Computed values

## CuAu-I ordered InGaAs2, indium monovacancy complexed with silicon replacing indium, In and Ga in alternate (001) planes (the real alloy is mostly random), charge -2, atom: As with 1 Si at 2.39 Å and 2 Ga at 2.51 to 2.52 Å, 2.4 Å from the defect
r2SCAN results
ground-state Bader charge of As: -0.56 e
Bader charge difference Δq of As (defective minus pristine crystal): 0.13 e